{"compound": "the reaction AlH2(N(CH3)3)* → AlH2* + N(CH3)3* on Ir(111)", "method": "r²SCAN+rVV10//rev-vdW-DF2", "remark": "the same calculation in rev-vdW-DF2 missed its lab check", "intrinsic activation energy of the surface step, from the adsorbed reactant [eV]": 1.72}
{"compound": "corundum (aluminum(III) oxide)", "system": "Ag_Al center, ground-state structure at each charge state q", "method": "DD-r²SCAN", "remark": "not checked against measurements", "E(1−/2−) - E_VBM [eV]": 4.80, "pressure coefficient of the (-1/-2) transition level relative to the valence band maximum [meV/GPa]": 21, "rate of change with pressure of EC − ET for the (-1/-2) level [meV/GPa]": 29}
{"compound": "amorphous form of InGaZnO4", "system": "O atom (bonded to 2 Ga and 1 Zn; 3.17 Å from the defect) at interstitial H (charge -1; as a hydroxyl; nearest metals Zn at 2.4 Å, Ga at 2.5 Å, Ga at 2.7 Å, Zn at 2.9 Å and Zn at 2.9 Å)", "method": "LAK on r²SCAN geometries", "remark": "such values missed their lab check; a learned potential made the glass; it may ionize in a larger cell; metals trap two of the electrons, and in HSE06 such forms are almost never as stable as charge +1", "¹⁷O QCC (C_Q) [MHz]": -3.89}
{"compound": "a-HfO2/ML-MoS2", "system": "O atom (bonded to 5 Hf at 2.10 to 2.71 Å; 4.4 Å from the defect's centre; 4.7 Å into the amorphous HfO2 from the interface) at an O vacancy (charge +2; 2.1 Å into the amorphous HfO2 from the interface) in a stack", "method": "PBEsol ΔSCF on HSE06+D3(BJ) geometries", "remark": "atoms' shifts narrowly missed their lab check; one small model of the interface", "ΔEB(O 1s) relative to the same atom in the defect-free system [eV]": 0.36, "O 1s core-level shift in the initial-state approximation, with respect to the same atom in the absence of the defect [eV]": 0.41, "final-state contribution to the O 1s core-level shift relative to the same atom without the defect [eV]": -0.05}